Simulation summary

Formula	Symmetry	System	Method	Result
orthorhombic InAu	Cmmm, orthorhombic	at p = 4.5 GPa	GGA-PBE	density of states N(E) averaged over approximately E$_F$ ± 0.2 eV 0.262 states/eV per atom; ⟨v$_F$⟩ 13.24 10⁵ m/s
RuRhAl2	P4/mmm	-2% uniaxial strain along [110]	GGA-PBE	density of states N(E) averaged over approximately E$_F$ ± 0.2 eV 0.419 states/eV per atom; ⟨v$_F$⟩ 5.394 10⁵ m/s; energy difference ΔE with respect to the unstrained lattice 4.980 meV per atom; longitudinal stress in uniaxial tension (+) or compression (−) -6.017 GPa
rhombohedral Al$_2$Cd$_4$AgIr	R3m, rhombohedral	-	GGA-PBE	density of states N(E) averaged over approximately E$_F$ ± 0.2 eV 0.373 states/eV per atom
tetragonal In$_4$Cu	I4/mmm, tetragonal	uniaxial [100] strain of +3%, laterally clamped	r²SCAN	density of states N(E) averaged over approximately E$_F$ ± 0.2 eV 0.388 states/eV per atom
monoclinic NiPt$_3$GeSi$_3$	Pm, monoclinic	uniaxial strain ε = +2% along [001]	LDA	density of states N(E) averaged over approximately E$_F$ ± 0.2 eV 0.306 states/eV per atom
Re2S3Se	P3m1	-	LDA	density of states N(E) averaged over approximately E$_F$ ± 0.2 eV 0.823 states/eV per atom; maximum local spin moment 0.000 μ_B
monoclinic Ru$_3$PtGeSi$_3$	Pm, monoclinic	using the PtNi$_3$GeSi$_3$ cell parameters	GGA-PBE	density of states N(E) averaged over approximately E$_F$ ± 0.2 eV 0.695 states/eV per atom
AlAsMn2Sm	I4mm, #107	-	r²SCAN	density of states N(E) averaged over approximately E$_F$ ± 0.2 eV 1.411 states/eV per atom; spin polarisation of the electronic states near the Fermi level 36.07 %; maximum local spin moment 5.228 μ_B